DFT results

NbTi/amorphous hafnium oxide gate stack; DFT (r2SCAN) (remark: a learned potential made the glass; this method failed a lab check: effective work function on HfO₂); effective work function (EWF): 3.644 eV
BiGaO₃(001) with a tungsten trioxide (001) overlayer; r2SCAN+rVV10; ideal work of separation: 1.43 J/m²; shortest film–substrate distance: 2.01 Å; interface dipole (ID): 0.16 eV
C2/m Ga2O3(100) on P4/nmm AcOBr(001); r2SCAN+rVV10 with HSE06 band edges; VBO (Ga₂O₃ relative to AcOBr): -0.15 eV; CBO (Ga₂O₃ relative to AcOBr): -1.17 eV
gold(110) contact on antimony selenide (100); r2SCAN+rVV10 with HSE06 band edges (remark: this method failed a lab check: a barrier's change between two metals on one substrate); n-type SBH: 0.39 eV; p-type SBH: 0.95 eV
I4/mcm TiSb2(101) on P6/mmm Li3N(10-10); r2SCAN+rVV10; shortest film–substrate distance: 2.16 Å; interface dipole (ID): 1.92 eV
AgCd₂GaS₄(010)/hexagonal cadmium sulfide (101̄0) interface; r2SCAN+rVV10 with HSE06 band edges; VBO (AgCd₂GaS₄ relative to CdS): 0.27 eV; CBO (AgCd₂GaS₄ relative to CdS): 0.30 eV
fluorine in an interstitial site at the interface of a NiSi₂(111) film on Si(111) with type-B orientation, 0.49·10¹⁴ at./cm²; DFT (r2SCAN) (remark: another sort of site lies lower; an idealized interface; this method failed its lab check); E(impurity at interface) − E(impurity in bulk Si): -0.65 eV; impurity segregation energy (interface minus bulk NiSi₂): -2.15 eV; change in n-type Schottky barrier height (doped − undoped): -0.13 eV
monolayer ZrS2 on HfTe2; r2SCAN+rVV10 with HSE06 band edges (remark: this method failed a lab check: a barrier's change between two contacts, against spectra); n-type SBH: 0.266 eV; p-type SBH: 1.72 eV
Al-ended 211 MAX-structured Nb₂AlC(0001) with an indium(101) overlayer; r2SCAN+rVV10; ideal work of separation: 1.80 J/m²; work of adhesion (limited to the metal's work of cohesion): 1.03 J/m²; equilibrium contact angle: 0 degrees; interface spacing: 2.56 Å
Pnma Ru4Si3(001) on P-3m1 Pr2O2S(01-11); r2SCAN+rVV10 with HSE06 band edges (remark: this method failed a lab check: a barrier's change between two metals on one substrate; 4f levels left out); n-type SBH: 1.43 eV; p-type SBH: 2.45 eV
carbon replacing silicon at the interface between NiSi₂(110) and Si(110), 1.59·10¹⁴ at./cm²; DFT (r2SCAN) (remark: another sort of site lies lower; an idealized interface; this method failed its lab check); E(impurity at interface) − E(impurity in bulk Si): -0.28 eV; impurity segregation energy (interface minus bulk NiSi₂): -2.79 eV; energy to move the dopant from the silicon interior to the NiSi₂ interior: 2.52 eV; change in n-type Schottky barrier height (doped − undoped): 0.04 eV
niobium(110) with an erbium(101̄1) overlayer; r2SCAN+rVV10; ideal work of separation: 2.93 J/m²; shortest film–substrate distance: 2.93 Å; ΔΦ (Er relative to Nb): -1.39 eV
Ni₃Sn₄ on AlGaAs₂(110); DFT (r2SCAN); areal energy density of the interface: 0.89 J/m²
erbium(101̄0) contact on silicon(100); r2SCAN+rVV10 with HSE06 band edges (remark: this method failed a lab check: a barrier's change between two metals on one substrate; 4f levels left out); n-type SBH: 0.24 eV; p-type SBH: 0.88 eV [experiment: Er on Si: Schottky barrier for electrons = 0.39 eV (n-type Si, contact is silicide formed by reaction of the metal), Schottky barrier for holes = 0.68 eV (p-type)]
In₃Zr/amorphous silica gate stack; r2SCAN with HSE06 band edges (remark: a learned potential made the glass; doubtful); p-type SBH: 5.115 eV
magnesium germanium arsenide (100) with an Y₃Ge₅(011) overlayer; r2SCAN+rVV10 (remark: this method failed a lab check: work of separation); ideal work of separation: 1.58 J/m²